First-principles data

## TeSeO4 (Pmc21)
DFT-LDA results
remark: doubtful: it includes the strain energy of another functional's geometry
energy of mixing from SeO2 and TeO2 in the Pmc21 structure: -8.728 meV/atom